First-principles data

With vdW-DF, we obtain for CaAu2Ge2 (space group I4/mmm) a density of states within about 0.4 eV of the Fermi level of 0.311 states/eV per atom.
Calculations on Hf3ZrPd4Ge4 (space group Pm) with PET-OMat-S+D3(BJ) (machine-learned potential) yield a transverse speed of sound in a polycrystal of 2.632 km/s and an elastic Debye temperature of 343.1 K.
Calculations on a substitutional phosphorus impurity at the oxygen site in Ba3SiO (space group Imma) (substituted fraction x = 1/6) with AM05 yield a substitution energy of 4.59 eV.
Calculations on a neutral Ga vacancy (site 1 of 2) in In4Ga2AlAs7 (space group Cm) (42-atom cell, from the pure elements) with PBEsol yield a defect formation energy of 2.81 eV.
Calculations on In2Al2PSb3 (space group Cmm2) with MACE-MPA-0 (machine-learned potential) yield a transverse speed of sound in a polycrystal of 2.207 km/s and an elastic Debye temperature of 236.2 K.
Calculations on the (100) surface of SrNi2Si (space group Pmmn) (4.0 Å film) with PBEsol+DMFT yield a largest lasting moment of a d shell in the paramagnet of 0.034 μB, a largest instantaneous moment of a d shell of 0.907 μB and a mass enhancement of the quasiparticles of 1.154.
Calculations on RhNiCu2 (space group C2/m) with PBEsol yield an energy of formation of 0.05 eV/atom.
Calculations on the (11-20) surface of Ru2CoCu (space group P-6m2) (6.5 Å film) with PBEsol yield a work function of 4.61 eV.